DFT results

Q: What does r²SCAN give for Nb6WMo in Amm2?
A: The permittivity at 633 nm (ε1) is -3.1 and the permittivity at 633 nm (ε2) is 22.

Q: What does r2SCAN+rVV10 give for Y3PtTe in P2_1/m, #11?
A: The field gradient Vzz (Te) is 12.0 ×10²¹ V/m² and the field gradient's asymmetry (Te) is 0.08.

Task: estimate the r²SCAN result for V8Ga2C3N3 in P-3m1, #164.
Answer: magnetic moment 0.0 μB per atom

Q: What does r²SCAN give for Ba8Au5Ge in I-4, #82?
A: The mean Bader basin volume (Ba) is 31.0 Å³, the mean Bader basin volume (Au) is 43.9 Å³ and the mean Bader basin volume (Ge) is 46.0 Å³.